compound & symmetry & case & functional & remark & result \\
\hline
bixbyite In$_2$O$_3$ & Ia$\bar{3}$, cubic & complex formed by an oxygen monovacancy and an oxygen monovacancy & HSE & - & metastable (+3/+4) thermodynamic transition level above the valence band edge 1.75 eV; metastable (+3/+4) thermodynamic transition level below the conduction band edge 0.85 eV; metastable (+2/+3) thermodynamic transition level above the valence band edge 1.30 eV; metastable (+2/+3) thermodynamic transition level below the conduction band edge 1.31 eV \\
alpha-quartz SiO$_2$ & - & complex formed by a silicon monovacancy and an oxygen monovacancy & r²SCAN & a lower state of v_O–v_Si(+2) may be missing; v_O–v_Si(+2) may not be converged & metastable (+1/+2) thermodynamic transition level above the valence band edge 1.39 eV \\
InGaZnO$_4$ & P2/m, monoclinic & complex formed by an oxygen monovacancy and a silicon-on-gallium substitution, chemically ordered alloy & r²SCAN & - & metastable (+2/+3) thermodynamic transition level above the valence band edge 1.63 eV; metastable (+1/+2) thermodynamic transition level above the valence band edge 0.78 eV \\
alpha-Al2O3 & R-3c & C on Al's site next to Ti on Al's site & HSE & C_Al–Ti_Al(-3) has rearranged away from the named sites & metastable (-3/-2) thermodynamic transition level above the valence band edge 5.75 eV; metastable (-3/-2) thermodynamic transition level below the conduction band edge 2.35 eV \\
beta-Ga2O3 & C2/m & C on O's site next to Ti on Ga's site & r²SCAN & - & metastable (+3/+4) thermodynamic transition level above the valence band edge 0.67 eV; metastable (+2/+3) thermodynamic transition level above the valence band edge 1.32 eV; metastable (+1/+2) thermodynamic transition level above the valence band edge 0.76 eV; metastable (0/+1) thermodynamic transition level above the valence band edge 2.24 eV; metastable (-1/0) thermodynamic transition level above the valence band edge 2.42 eV \\
HfZrO4 & Pc & Al on Hf's site next to Y on Hf's site, an ordered alloy & HSE & the host may rearrange around Al_Hf–Y_Hf(0) & metastable (-1/0) thermodynamic transition level above the valence band edge 1.71 eV; metastable (-1/0) thermodynamic transition level below the conduction band edge 3.88 eV \\
zinc blende Si$_{0.5}$Ge$_{0.5}$ & - & complex formed by interstitial fluorine and a tin-on-germanium substitution, chemically ordered alloy & HSE & Sn_Ge–F_i(0) may not be converged & metastable (0/+1) thermodynamic transition level above the valence band edge 0.65 eV; metastable (0/+1) thermodynamic transition level below the conduction band edge 0.45 eV; metastable (-1/0) thermodynamic transition level above the valence band edge 0.12 eV; metastable (-1/0) thermodynamic transition level below the conduction band edge 0.98 eV \\
4H-SiC & - & complex formed by interstitial fluorine and the carbon self-interstitial & HSE & the host may rearrange around C_i–F_i(+3) & metastable (+2/+3) thermodynamic transition level above the valence band edge 1.07 eV; metastable (+2/+3) thermodynamic transition level below the conduction band edge 2.07 eV \\